r2SCAN predicts that BaCu₂Ga [R3̄m] has a 400–700 nm absorption cross section per volume of a sphere in water in the small-particle limit of 34 μm²/μm³ and a 700–1350 nm absorption cross section per volume of a sphere in water in the small-particle limit of 6.4 μm²/μm³.
r2SCAN gives Ta₄C₃ [C2/m] a 400–700 nm absorption cross section per volume of a sphere in water in the small-particle limit of 14 μm²/μm³ and a 700–1350 nm absorption cross section per volume of a sphere in water in the small-particle limit of 5.4 μm²/μm³.
r2SCAN gives WNiB [Pnma] a 400–700 nm absorption cross section per volume of a sphere in water in the small-particle limit of 10 μm²/μm³ and a 700–1350 nm absorption cross section per volume of a sphere in water in the small-particle limit of 3.7 μm²/μm³.
r2SCAN predicts that V₆IrAs [Pm3̄] has a 400–700 nm absorption cross section per volume of a sphere in water in the small-particle limit of 9.5 μm²/μm³ and a 700–1350 nm absorption cross section per volume of a sphere in water in the small-particle limit of 2.4 μm²/μm³.
r²SCAN+rVV10 predicts that ZrSeI [Pmmn] has a 400–700 nm absorption cross section per volume of a sphere in water in the small-particle limit of 14 μm²/μm³ and a 700–1350 nm absorption cross section per volume of a sphere in water in the small-particle limit of 14 μm²/μm³.
r2SCAN predicts that NiRh4CuIn2 [P4/mmm] has a 400–700 nm absorption cross section per volume of a sphere in water in the small-particle limit of 17 μm²/μm³ and a 700–1350 nm absorption cross section per volume of a sphere in water in the small-particle limit of 4.6 μm²/μm³.
r2SCAN gives Nb₄VMo [P3̄m1] a 400–700 nm absorption cross section per volume of a sphere in water in the small-particle limit of 12 μm²/μm³ and a 700–1350 nm absorption cross section per volume of a sphere in water in the small-particle limit of 4.1 μm²/μm³.
r2SCAN gives Zr₄PtCu [P4/mmm] a 400–700 nm absorption cross section per volume of a sphere in water in the small-particle limit of 13 μm²/μm³ and a 700–1350 nm absorption cross section per volume of a sphere in water in the small-particle limit of 4.5 μm²/μm³.
r2SCAN gives α′-Ag3In [Pm-3m] a 400–700 nm absorption cross section per volume of a sphere in water in the small-particle limit of 20 μm²/μm³ and a 700–1350 nm absorption cross section per volume of a sphere in water in the small-particle limit of 1.7 μm²/μm³.
r2SCAN gives Sr₂Pt₈As [Amm2] a 400–700 nm absorption cross section per volume of a sphere in water in the small-particle limit of 17 μm²/μm³ and a 700–1350 nm absorption cross section per volume of a sphere in water in the small-particle limit of 4.4 μm²/μm³.
r2SCAN gives NbMoSi [Pnma] a 400–700 nm absorption cross section per volume of a sphere in water in the small-particle limit of 11 μm²/μm³ and a 700–1350 nm absorption cross section per volume of a sphere in water in the small-particle limit of 5.0 μm²/μm³.
r2SCAN predicts that SrCu₂Zn₂ [I4/mmm] has a 400–700 nm absorption cross section per volume of a sphere in water in the small-particle limit of 24 μm²/μm³ and a 700–1350 nm absorption cross section per volume of a sphere in water in the small-particle limit of 3.1 μm²/μm³.
r2SCAN predicts that ScCo₂Al [Fm3̄m] has a 400–700 nm absorption cross section per volume of a sphere in water in the small-particle limit of 15 μm²/μm³ and a 700–1350 nm absorption cross section per volume of a sphere in water in the small-particle limit of 5.8 μm²/μm³.
r2SCAN predicts that LaAu2Zn [Pnma] has a 400–700 nm absorption cross section per volume of a sphere in water in the small-particle limit of 21 μm²/μm³ and a 700–1350 nm absorption cross section per volume of a sphere in water in the small-particle limit of 4.6 μm²/μm³.
r2SCAN gives HfTaC2 [P4/mmm] a 400–700 nm absorption cross section per volume of a sphere in water in the small-particle limit of 17 μm²/μm³ and a 700–1350 nm absorption cross section per volume of a sphere in water in the small-particle limit of 11 μm²/μm³.
r2SCAN predicts that ScZrCS [P3̄m1] has a 400–700 nm absorption cross section per volume of a sphere in water in the small-particle limit of 15 μm²/μm³ and a 700–1350 nm absorption cross section per volume of a sphere in water in the small-particle limit of 10 μm²/μm³.
r2SCAN gives La₂Rh₃AuSb₄ [P4̄m2] a 400–700 nm absorption cross section per volume of a sphere in water in the small-particle limit of 17 μm²/μm³ and a 700–1350 nm absorption cross section per volume of a sphere in water in the small-particle limit of 7.9 μm²/μm³.
r2SCAN gives Pa₂NiC₂ [I4/mmm] a 400–700 nm absorption cross section per volume of a sphere in water in the small-particle limit of 11 μm²/μm³ and a 700–1350 nm absorption cross section per volume of a sphere in water in the small-particle limit of 6.4 μm²/μm³.
r2SCAN predicts that ScZr₅C₆ [C2/m] has a 400–700 nm absorption cross section per volume of a sphere in water in the small-particle limit of 21 μm²/μm³ and a 700–1350 nm absorption cross section per volume of a sphere in water in the small-particle limit of 7.2 μm²/μm³.
r2SCAN gives TiHg₂Cd [P4/mmm] a 400–700 nm absorption cross section per volume of a sphere in water in the small-particle limit of 12 μm²/μm³ and a 700–1350 nm absorption cross section per volume of a sphere in water in the small-particle limit of 7.4 μm²/μm³.
r2SCAN gives Zr₂Co₂Ir₂ZnIn [P4̄m2] a 400–700 nm absorption cross section per volume of a sphere in water in the small-particle limit of 11 μm²/μm³ and a 700–1350 nm absorption cross section per volume of a sphere in water in the small-particle limit of 5.9 μm²/μm³.
r2SCAN predicts that Sr₂Rh₂Ga [C2/c] has a 400–700 nm absorption cross section per volume of a sphere in water in the small-particle limit of 19 μm²/μm³ and a 700–1350 nm absorption cross section per volume of a sphere in water in the small-particle limit of 6.6 μm²/μm³.
r2SCAN gives Dy₂Mo₃Si₄ [P2₁/c] a 400–700 nm absorption cross section per volume of a sphere in water in the small-particle limit of 12 μm²/μm³ and a 700–1350 nm absorption cross section per volume of a sphere in water in the small-particle limit of 4.9 μm²/μm³.
r2SCAN predicts that Ba2LaMg9 [R-3m] has a 400–700 nm absorption cross section per volume of a sphere in water in the small-particle limit of 22 μm²/μm³ and a 700–1350 nm absorption cross section per volume of a sphere in water in the small-particle limit of 5.2 μm²/μm³.
r2SCAN gives SrPt₂GaGe [P4/nmm] a 400–700 nm absorption cross section per volume of a sphere in water in the small-particle limit of 28 μm²/μm³ and a 700–1350 nm absorption cross section per volume of a sphere in water in the small-particle limit of 4.0 μm²/μm³.
r2SCAN gives Sr₂CuZn₄Si₃ [P4̄m2] a 400–700 nm absorption cross section per volume of a sphere in water in the small-particle limit of 12 μm²/μm³ and a 700–1350 nm absorption cross section per volume of a sphere in water in the small-particle limit of 8.2 μm²/μm³.
r2SCAN predicts that Sr2InAl [Amm2] has a 400–700 nm absorption cross section per volume of a sphere in water in the small-particle limit of 30 μm²/μm³ and a 700–1350 nm absorption cross section per volume of a sphere in water in the small-particle limit of 6.4 μm²/μm³.
r2SCAN gives CaCu₄In₈ [I4/mmm] a 400–700 nm absorption cross section per volume of a sphere in water in the small-particle limit of 8.5 μm²/μm³ and a 700–1350 nm absorption cross section per volume of a sphere in water in the small-particle limit of 2.1 μm²/μm³.
r2SCAN gives Sr2Cu4AlSi3 [P-4m2] a 400–700 nm absorption cross section per volume of a sphere in water in the small-particle limit of 25 μm²/μm³ and a 700–1350 nm absorption cross section per volume of a sphere in water in the small-particle limit of 6.9 μm²/μm³.
r2SCAN gives BaAg [Pnma] a 400–700 nm absorption cross section per volume of a sphere in water in the small-particle limit of 37 μm²/μm³ and a 700–1350 nm absorption cross section per volume of a sphere in water in the small-particle limit of 7.6 μm²/μm³.
r2SCAN gives YCoGe₃ [I4mm] a 400–700 nm absorption cross section per volume of a sphere in water in the small-particle limit of 12 μm²/μm³ and a 700–1350 nm absorption cross section per volume of a sphere in water in the small-particle limit of 3.3 μm²/μm³.
r2SCAN predicts that YbAgAuSi₂ [I4̄m2] has a 400–700 nm absorption cross section per volume of a sphere in water in the small-particle limit of 17 μm²/μm³ and a 700–1350 nm absorption cross section per volume of a sphere in water in the small-particle limit of 9.1 μm²/μm³.